Computed values

Calculations on the orthorhombic BaSiO$_{3}$(001)/cubic CsPbCl$_{3}$(100) interface with r²SCAN+rVV10 with HSE06 band edges (remark: this method missed its lab check) yield a conduction band offset E$_{c}$(BaSiO$_{3}$) − E$_{c}$(CsPbCl$_{3}$) of 2.83 eV.
With DFT-r2SCAN, we obtain for Nb2Pd8Pt (space group C2/m) an electric field gradient V$_{zz}$ at Pt of -21.5 ×10²¹ V/m² and an EFG asymmetry parameter η at the Pt site of 0.35.
Calculations on Cl replacing O (Cl$_{O}$) in Ruddlesden–Popper Ba$_{3}$Sn$_{2}$O$_{7}$ (4e (0, 0, 0.31), under optimal growth conditions for forming this defect) with r²SCAN with HSE06 band edges (remark: further charges may be stable) yield a formation energy (E$_{F}$ = E$_{g}$/2) of 0.51 eV.
Calculations on the 189Os Mössbauer spectrum of cubic RbOs$_{2}$O$_{6}$ (rubidium osmium oxide) (space group Fd-3m) with DFT-r2SCAN yield an Os quadrupole interaction eQV_zz of -6.07 mm/s, an electric field gradient V$_{zz}$ at Os of -8.52 ×10²¹ V/m² and an EFG asymmetry parameter η at the Os site of 0.27.
Calculations on orthorhombic SrIrIn$_{3}$Ga intermetallic (space group Pmma) with DFT-r2SCAN yield a magnitude of the Ir quadrupole coupling constant of 58.9 MHz and a highest pure quadrupole resonance frequency of iridium of 32.5 MHz.
Calculations on the 193Ir Mössbauer spectrum of monoclinic La$_{2}$IrAu intermetallic (space group P2$_{1}$/m) with DFT-r2SCAN yield a ΔE$_{Q}$(Ir) of -4.21 mm/s, an electric field gradient V$_{zz}$ at Ir of -27.3 ×10²¹ V/m² and an EFG asymmetry parameter η at the Ir site of 0.03.
With DFT-r2SCAN, we obtain for Al3RhS6 (space group R-3) an effective mass of the hole polaron of 3.3 m_e.
Calculations on the 197Au Mössbauer spectrum of CuAu2Zn6 (space group C2/m) with DFT-r2SCAN yield a ΔE$_{Q}$(Au) of 0.36 mm/s, an electric field gradient V$_{zz}$ at Au of 3.31 ×10²¹ V/m² and an EFG asymmetry parameter η at the Au site of 0.28.
Calculations on monoclinic IrBr$_{3}$Cl (space group Cc) with r²SCAN+rVV10 yield a magnitude of the Ir spin magnetic moment with spin-orbit coupling of 0.20 Bohr magnetons.
Calculations on monoclinic Dy$_{2}$OS$_{2}$ (space group P2$_{1}$/c) with DFT-r2SCAN yield a m*$_{pol}$ (electron) of 5.1 m_e and an effective mass of the hole polaron of 1.6 m_e.
With DFT-HSE06, we obtain for V on Ta's site in B-Ta2O5 (space group C2/c) a (-1/-2) thermodynamic transition level above the valence band edge of 3.16 eV and a (-1/-2) thermodynamic transition level below the conduction band edge of 1.54 eV.
With DFT-HSE06, we obtain for rhombohedral Fe$_{3}$S$_{8}$ (iron sulfide) (space group R-3) a calculated VBM–CBM gap of 0.75 eV.
With DFT-r2SCAN, we obtain for tetragonal Sc$_{3}$CuAu$_{2}$ intermetallic (space group P4/mmm) an electric field gradient V$_{zz}$ at Au of -4.73 ×10²¹ V/m² and an EFG asymmetry parameter η at the Au site of 0.00.
Calculations on electrons in orthorhombic-I ZrO2 (space group Pbca) with HSE06 + SOC yield a (PF/τ)_max (600 K) of 19 ×10¹⁰ W/(m K² s) and a (PF/τ)_max (900 K) of 27 ×10¹⁰ W/(m K² s).
With DFT-r2SCAN, we obtain for Sr8Cu2Au (space group C2/m) an electric field gradient V$_{zz}$ at Au of -1.82 ×10²¹ V/m², an EFG asymmetry parameter η at the Au site of 0.86, a magnitude of the Au quadrupole coupling constant of 24.0 MHz and a highest pure quadrupole resonance frequency of gold of 13.4 MHz.
Calculations on tetragonal MnPd$_{4}$Ag$_{3}$ intermetallic (space group I4/mmm) with r²SCAN + SOC yield a magneto-crystalline anisotropy energy density K$_{MCA}$ of -0.070 MJ/m³ and an anisotropy energy E$_{ani}$ of -0.055 meV per magnetic atom.